Simulation summary

crystal, space group, system, method, remark, activation energy for diffusion with a frozen-in vacancy concentration [eV]
IrAl, "Pm3̄m, cubic", "vacancy-assisted Ta migration, on Ir's site, paired with a vacancy of Ir", RPBE on r²SCAN geometries, the same calculation in r2SCAN missed its lab check; an upper bound, 4.28